Computed values

the second intermediate in the aqueous cleavage of the B-O bond of B(OH)2-OSi(OH)3 (a cluster model of borosilicate glass) by acid hydrolysis with H3O⁺ (1 further explicit water, etchant at 1 mol/L, associative path; at this point: adduct) was studied in ωB97M-V/SMD//B3LYP-D4, where its Wiberg bond index of the B–O bond to the leaving group equals 0.59, its IAO charge on the central B atom equals 0.94 e and its intrinsic atomic orbital (IAO) charge of the departing oxygen equals -0.78 e.